crystal & space group & method & remark & result \\
\hline
orthorhombic Mg$_2$GaPN$_4$ & Pmn2$_1$ & AK13 & doubtful & hole effective mass (harmonic mean over directions) 1.889 m_e \\
cubic ordered CaSi$_{0.5}$Ge$_{0.5}$O$_3$ & Fm$\bar{3}$m & AM05 & - & hole effective mass (harmonic mean over directions) 0.888 m_e; Hill shear modulus 140.7 GPa; polycrystalline Young's modulus (Hill) 345.5 GPa; highest Γ-point phonon frequency of the simulation cell 905.5 1/cm; Voigt-Reuss-Hill Poisson ratio ν$_{VRH}$ 0.228; v$_L$ (polycrystal) 9.254 km/s \\
monoclinic ordered Ga$_2$Te$_{1.5}$S$_{0.5}$Se & Cm & r²SCAN & - & hole effective mass (harmonic mean over directions) 0.291 m_e; highest Γ-point phonon frequency of the simulation cell 341.2 1/cm \\
rhombohedral ordered Cd$_{0.5}$Hg$_{0.25}$Zn$_{0.25}$S & R3m & PBEsol+U & - & hole effective mass (harmonic mean over directions) 0.227 m_e \\
tetragonal RbKZnO$_2$ & I4mm & GGA-PBEsol & - & hole effective mass (harmonic mean over directions) 2.137 m_e; Hill shear modulus 13.19 GPa; polycrystalline Young's modulus (Hill) 34.58 GPa; elastic stiffness coefficient c$_{11}$ 40.87 GPa; elastic stiffness coefficient c$_{12}$ 17.42 GPa \\
cubic Li$_3$VSe$_4$ & P$\bar{4}$3m & r²SCAN & - & hole effective mass (harmonic mean over directions) 1.510 m_e \\
cubic RbNaS & F$\bar{4}$3m & LDA & doubtful & hole effective mass (harmonic mean over directions) 3.735 m_e \\
tetragonal Sr$_4$GeTe$_5$ & I4/mmm & GGA-PBEsol & - & hole effective mass (harmonic mean over directions) 0.384 m_e; Hill shear modulus 22.54 GPa; polycrystalline Young's modulus (Hill) 56.41 GPa; elastic stiffness coefficient c$_{11}$ 68.01 GPa; elastic stiffness coefficient c$_{12}$ 36.33 GPa \\
monoclinic CdSbO$_2$I & P2$_1$/m & AM05 & - & hole effective mass (harmonic mean over directions) 0.916 m_e; Hill shear modulus 14.70 GPa; polycrystalline Young's modulus (Hill) 40.84 GPa; Voigt-Reuss-Hill Poisson ratio ν$_{VRH}$ 0.389; v$_L$ (polycrystal) 3.577 km/s \\
monoclinic Y$_2$GeBrCl & C2/m & HSE06+D3(BJ) & - & hole effective mass (harmonic mean over directions) 0.539 m_e; alloy formation enthalpy from the P$\bar{3}$m1 parent compounds Y$_2$GeCl$_2$ and Y$_2$GeBr$_2$ 1.520 meV per atom \\
rhombohedral ordered PbS$_{0.2}$Se$_{0.2}$Te$_{0.6}$ & R3m & r²SCAN & - & hole effective mass (harmonic mean over directions) 0.675 m_e \\
orthorhombic CsLuGaF$_7$ & Amm2 & GGA-PBEsol & doubtful & hole effective mass (harmonic mean over directions) 3.655 m_e \\
tetragonal ScGaAlN$_3$ & I4mm & TASK & - & hole effective mass (harmonic mean over directions) 0.385 m_e \\
orthorhombic MgScNO & Pmma & r²SCAN & - & hole effective mass (harmonic mean over directions) 0.577 m_e \\
rhombohedral BaPdH$_6$ & R$\bar{3}$m & LDA (VWN) & - & hole effective mass (harmonic mean over directions) 0.482 m_e \\
BeCd3Te3S & Cm & r²SCAN & - & hole effective mass (harmonic mean over directions) 0.279 m_e \\